Calculated properties

* Ca1 Mg1 S2 (Cmcm): PBEsol (remark: without LO-TO splitting) ω_max(Γ) 375 1/cm